Simulation summary

Formula, System, Functional, Remark, Result
amorphous HfO2 with 6.7 OH per 100 Å² of surface, "reaction O-H* + HfCp2Cl2 → O-Hf(C5H5)Cl2* + CpH (HfCp2Cl2 = dichlorobis(cyclopentadienyl)hafnium) at a full inhibitor layer of (dimethylamino)trimethylsilane (bound by SiMe3(NMe2) + H* → SiC3H9* + C2H7N; 2.5 per nm²), 10 Pa gas pressure, 1.19 nm² cell", transition-state theory on HSE06-D3(BJ)//r²SCAN+rVV10, "not checked against measurements; from a constrained structure, not a true saddle; one patch of a glass that a learned potential made; with estimated vibrations", log10 of the rate constant of the reaction from the adsorbed state in s⁻¹ (250 °C) -16.9
amorphous Al2O3 with 7.2 OH per nm², "reaction [C5H7O2]* + Hf(NMe2)4 → NMe2* + [C5H7O2]Hf(NMe2)3* (Hf(NMe2)4 = tetrakis(dimethylamido)hafnium) at a full inhibitor layer of acetylacetone (enol) (bound by Hacac + OH* → C5H7O2* + H2O; 3.6 per nm²), less one molecule per cell,, 1.11 nm² cell, gas at 10 Pa", transition-state theory on HSE06-D3(BJ)//r²SCAN+rVV10, not checked against measurements; an unconfirmed saddle; one patch of a glass that a learned potential made; the slab has a lower form; with estimated vibrations, log10 of the rate constant of the reaction from the adsorbed state in s⁻¹ (250 °C) -17.7
β-Si3N4(0001) with 6.0 OH and 6.0 NH per nm², "reaction O-H* + Ru(EtCp)(dmpd) → O-Ru(dmpd)* + EtCpH (Ru(EtCp)(dmpd) = (2,4-dimethylpentadienyl)(ethylcyclopentadienyl)ruthenium), 1.50 nm² cell, gas at 10 Pa", transition-state theory on ωB97M-V//r²SCAN+rVV10, r2SCAN+rVV10 missed its lab check on sticking probabilities; the slab has a lower form; with estimated vibrations, log10 of the rate constant of the reaction from the adsorbed state in s⁻¹ (250 °C) -6.7
bare W(110), "reaction Mo(CO)6 → Mo(CO)5* + CO* at a full inhibitor layer of butyltrihydroxysilane (bound by Si(nBu)(OH)3 → SiC4H11O3* + ½ H2; 5.4 per nm²), 1.48 nm² cell, gas at 10 Pa", transition-state theory on optB88-vdW//r²SCAN+rVV10, "not checked against measurements; a structure isn't fully relaxed; from a constrained structure, not a true saddle; the inhibitors move aside, over an unknown barrier; with estimated vibrations", log10 of the rate constant of the reaction from the adsorbed state in s⁻¹ (250 °C) -72.5
amorphous SiO2 with 4.1 OH per 100 Å² of surface, "reaction O-[C8H11O2Si]* + Hf(NMe2)4 → O-Hf(NMe2)3* + [C8H11O2Si]NMe2 (Hf(NMe2)4 = tetrakis(dimethylamido)hafnium) at a full inhibitor layer of trimethoxy(phenyl)silane (bound by SiPh(OMe)3 + H* → SiC8H11O2* + CH4O; 2.1 per nm²), less one molecule per cell,, 10 Pa gas pressure, 1.45 nm² cell", transition-state theory on HSE06-D3(BJ)//r²SCAN+rVV10, "not checked against measurements; from a constrained structure, not a true saddle; one patch of a glass that a learned potential made; the reference layer relaxed to a lower form; the slab has a lower form; with estimated vibrations", log10 of the rate constant of the reaction from the adsorbed state in s⁻¹ (250 °C) -2.1
"Cl-terminated Si(100)-(2×1), one Cl per surface dimer atom", "reaction aniline → NHPh* + H* (by N-H scission, opening one of the surface's Si-Si bonds), 10 Pa gas pressure, 1.18 nm² cell", transition-state theory on HSE06-D3(BJ)//r²SCAN+rVV10, r2SCAN+rVV10 missed its lab check on sticking probabilities; with estimated vibrations, log10 of the rate constant of the reaction from the adsorbed state in s⁻¹ (250 °C) -2.9
"TiN (100), bare", "reaction [C5H4N]* + Ru(EtCp)(dmpd) → dmpd* + [C5H4N]Ru(EtCp)* (Ru(EtCp)(dmpd) = (2,4-dimethylpentadienyl)(ethylcyclopentadienyl)ruthenium) at a full inhibitor layer of pyridine (bound by pyridine → C5H4N* + ½ H2; 4.5 per nm²), less one molecule per cell,, 10 Pa gas pressure, 1.78 nm² cell", transition-state theory on optB88-vdW//r²SCAN+rVV10, "not checked against measurements; a structure isn't fully relaxed; from a constrained structure, not a true saddle; its electronic state is in doubt; with estimated vibrations", log10 of the rate constant of the reaction from the adsorbed state in s⁻¹ (250 °C) -51.2
AlN(0001) surface terminated by NH2 on three quarters of the top Al and by NH3 on the remaining quarter, "reaction N-H* + MoO2Cl2 → N-MoOCl2(OH)*, 10 Pa gas pressure, 1.00 nm² cell", transition-state theory on HSE06-D3(BJ)//r²SCAN+rVV10, r2SCAN+rVV10 missed its lab check on sticking probabilities; a higher saddle may lie on the way; includes a surface proton's move; other bonds change too; the polar slab has an unscreened field; with estimated vibrations, log10 of the rate constant of the reaction from the adsorbed state in s⁻¹ (250 °C) 8.8
bare C54-TiSi2(001), "reaction MoO2Cl2 → MoOCl2* + O* at a full inhibitor layer of ethanol (bound by EtOH → C2H5O* + H*; 5.1 per nm²), 1.57 nm² cell, gas at 10 Pa", transition-state theory on optB88-vdW//r²SCAN+rVV10, "not checked against measurements; from a constrained structure, not a true saddle; the inhibitors move aside, over an unknown barrier; the slab has a lower form; the top may be a constrained point on the way into the layer; with estimated vibrations", log10 of the rate constant of the reaction from the adsorbed state in s⁻¹ (400 °C) 8.7
amorphous Ta2O5 with 4.7 OH per 100 Å² of surface, "reaction [C5H7O2]* + Ru(tmm)(CO)3 → [C5H7O2]Ru(tmm)(CO)2* + CO (Ru(tmm)(CO)3 = tricarbonyl(trimethylenemethane)ruthenium) at a full inhibitor layer of acetylacetone (enol) (bound by Hacac + OH* → C5H7O2* + H2O; 3.1 per nm²), 10 Pa gas pressure, 1.27 nm² cell", transition-state theory on HSE06-D3(BJ)//r²SCAN+rVV10, not checked against measurements; an unconfirmed saddle; one patch of a glass that a learned potential made; the slab has a lower form; with estimated vibrations, log10 of the rate constant of the reaction from the adsorbed state in s⁻¹ (250 °C) -8.6
clean (111) surface of copper, "reaction HfCp(NMe2)3 → Hf(C5H5)(NMe2)2* + NMe2* (HfCp(NMe2)3 = (cyclopentadienyl)tris(dimethylamido)hafnium) at a full inhibitor layer of HCOOH (bound by HCOOH → CHO2* + ½ H2; 6.7 per nm²), 10 Pa gas pressure, 1.48 nm² cell", transition-state theory on rev-vdW-DF2//r²SCAN+rVV10, "not checked against measurements; a lower path may exist; a surface atom is drawn up, over an unknown barrier; from a constrained structure, not a true saddle; the inhibitors move aside, over an unknown barrier; with estimated vibrations", log10 of the rate constant of the reaction from the adsorbed state in s⁻¹ (250 °C) -9.9
Cu2O(100) with 5.6 bridging OH per nm² (a model of copper's native oxide), "reaction AlMe3 → AlMe2* + Me* (AlMe3 = trimethylaluminium), 1.43 nm² cell, gas at 10 Pa", transition-state theory on optB88-vdW//r²SCAN+rVV10, r2SCAN+rVV10 missed its lab check on sticking probabilities; the saddle covers only part of the step; with estimated vibrations, log10 of the rate constant of the reaction from the adsorbed state in s⁻¹ (250 °C) 2.3